First-principles data

At the DD-PBE0 on HSE06 geometries level, a Sr dopant on an Al site in wurtzite aluminium nitride (charge +1, spin 1, about Cs symmetry, nucleus: N with 4 Al at 1.85 to 1.90 Å, 2.78 Å from the atom with the most spin, mean of 2 alike) shows an isotropic ¹⁴N hyperfine coupling a of 1.76 MHz, an axial ¹⁴N hyperfine coupling b (A∥ = a + 2b) of 1.56 MHz and a net spin on the atom (in its Voronoi cell) of 0.053 electrons.
According to rev-vdW-DF2, a 4-atom Mg cluster on α-cristobalite SiO2(101) with 4.9 F per nm² (lowest form found, unreacted with the surface) (remark: the same calculation in r2SCAN+rVV10 missed its lab check) has a binding energy per atom against isolated adatoms (positive if bound) of 0.20 eV, an energy to detach one atom as an isolated adatom of 0.59 eV, an energy per atom relative to the bulk metal of 1.03 eV, a binding energy per atom against free atoms (positive if bound) of 0.34 eV and an energy to split into adsorbed clusters of 2 and 2 atoms of 0.73 eV.
According to HSE06, polar orthorhombic (Pca21) ZrO2 with Sr on 6.25% of the cation sites and W on 6.25% of the cation sites (stress-free, one quasi-random Zr28Sr2W2O64 cell, single domain, axis 1 the long one and 3 along the polarization as counted from fluorite) (remark: not checked against measurements) has a piezoelectric constant d33,f of a clamped film (along c) of -5.37 pm/V.
At the HSE06-D3(BJ)//r2SCAN+rVV10 level, the reaction O-AlMe(OiPr)* + N2O → O-Al(OMe)(OiPr)* + N2 (oxidant's insertion; following O-H* + AlMe2(OiPr) → O-AlMe(OiPr)* + CH4; the grafted Al is bonded to one O and one OH of the surface) on hydroxylated α-Al2O3(0001), with 15.3 bridging OH per nm² (1.37 nm² cell) (remark: not checked against measurements) shows an activation barrier (from the adsorbed state) of 1.85 eV, a transition-state energy (relative to the separated reactants) of 1.47 eV, a reverse barrier (from the adsorbed products) of 4.98 eV and an overall barrier (largest rise from any state to a later one, desorption included) of 1.85 eV.
At the r²SCAN level, an O vacancy holding one H (charge 0; as H on metal; the missing O was bonded to 2 In and 2 Zn; nearest metals Zn at 1.8 Å, Zn at 2.0 Å, Ga at 3.3 Å, In at 3.3 Å and In at 3.4 Å) in InGaZnO4 (amorphous, low density, 5.24 g/cm³) (remark: not checked against measurements; a learned potential made the glass; it may ionize in a larger cell; this form is never the stable one in HSE06) shows a standard deviation of the whole ESR pattern from In, Ga and H hyperfine splittings of 533.3 mT, a standard deviation of the whole ESR pattern from In, Ga and H hyperfine splittings (without the nucleus that adds most) of 23.6 mT and a participation ratio of the spin (as a share of a cell of about 170 atoms) of 0.033.
According to r2SCAN on HSE06 geometries, Y on Hf's site next to a vacancy of O in HfO2 in Pca21 (charge 0, spin 1/2, on the O site with 3 Hf at a mean 2.10 Å, about C1 symmetry, nucleus: O with 4 Hf at 2.09 to 2.33 Å, 2.2 Å from the atom with the most spin) (remark: the electron may be partly the host's own) has a net spin on the atom (in its Voronoi cell) of 0.074 electrons.
According to HSE06, an O vacancy in amorphous Sn-Zn oxide (Sn:Zn = 1:1) (Fermi level at the conduction band minimum, against ½O2) (remark: a learned potential made the glass; not checked against measurements) has a standard deviation over sites of the formation energy (charge +2) of 0.71 eV.
At the PBEsol level, vacancy-compensated In-doped ZrO2 in the antipolar Pbca structure, 6.25% In on cation sites, 1.56% V_O on O sites (in-plane cell vectors of the polar phase's (001) plane scaled by -2% biaxial strain, own orientation of lowest energy, one special quasi-random Zr30In2O63 cell) (remark: not checked against measurements) shows an energy relative to the polar Pca21 film of -38.4 meV per formula unit.
At the rev-vdW-DF2 level, an ordered monolayer of the carboxylic acid C8H8O2 (R-COOH → RCOO* + H*, R = benzyl, H* on a surface anion) on clean (10-10) facet of GaN (grafting density 2.43 molecules/nm², 2 per simulation cell) (remark: this kind of calculation missed its lab check; such tilts were far too large) shows a mean tilt of the tails from the surface normal of 86.5 degrees.
At the rev-vdW-DF2 level, SiH2Cl2 adsorbed on Si-terminated MnP-type RhSi(011) (axes b < a < c) precovered with 8.8 Cl per nm² (1.58 nm² cell) shows a Cl-Si bond length within the adsorbate of 2.06 Å and a Si-H bond length within the adsorbate of 1.48 Å.
According to r2SCAN+rVV10, a free-standing (100) film of 6 cation layers cut from rutile (P42/mnm) SnO2 (2×1 cell, with 1 × (3 O replaced by 2 N) on each face per 30 Å² cell) (remark: not checked against measurements) has a change from the bulk in the spacing between cation layers 1 and 2 (counted from the surface, mean of both faces) of -4.4 %, a change from the bulk in the spacing between cation layers 2 and 3 (counted from the surface, mean of both faces) of 0.9 % and a change from the bulk in the spacing between cation layers 3 and 4 (counted from the surface, mean of both faces) of 0.1 %.
According to HSE06, a complex of a Ge dopant on an Y site and a vacant O site in cubic yttrium(III) oxide (charge 0, spin 1/2, on the Y site with 6 O at a mean 2.28 Å, about C1 symmetry, nucleus: Ge with 2 O at 1.92 Å, part of the defect and with the most spin) (remark: this charge is never the stable one) has a quadrupole coupling eQVzz/h of ⁷³Ge of 33.4 MHz, a field-gradient asymmetry η of 0.36, a net spin on the atom (in its Voronoi cell) of 0.390 electrons, a net s spin on the atom (in its PAW sphere) of 0.065 electrons, a net p spin on the atom (in its PAW sphere) of 0.144 electrons and a net d spin on the atom (in its PAW sphere) of 0.001 electrons.